Computed values

When CaLa₃Sn₂ (Ibam, no. 72) is calculated with DFT (r2SCAN), the C11 is 86.5 GPa, the C12 is 24.5 GPa, the C13 is 11.4 GPa, the C22 is 103 GPa, the C23 is 27.7 GPa and the C33 is 90.3 GPa.

We ran DFT (r2SCAN) on ThRh₂B₂C (I4/mmm, no. 139) and found that its C11 is 330 GPa, its C12 is 184 GPa, its C13 is 174 GPa, its C33 is 343 GPa, its C44 is 44.2 GPa and its C66 is 150 GPa.